At the r²SCAN level, a pair made of interstitial H and a C atom occupying a B lattice site in BN in #216 (charge -2, C1 but nearly Cs symmetry, atom: the defect's C, with 1 H, 2 N and 1 B as neighbours) shows a single-atom (Einstein) wavenumber (stiffest axis, with all other atoms held) of 1271 cm-1, a single-atom (Einstein) wavenumber (middle axis, with all other atoms held) of 1035 cm-1 and a single-atom (Einstein) wavenumber (softest axis, with all other atoms held) of 949 cm-1. According to HSE06 at r2SCAN's lattice, a native Al interstitial in wurtzite AlN (charge -1, C1 symmetry, atom: the defect's Al, with 2 N and 5 Al as neighbours) (remark: the structure may be metastable in r2SCAN; the structure changed as it relaxed) has a single-atom (Einstein) wavenumber (stiffest axis, with all other atoms held) of 582 cm-1.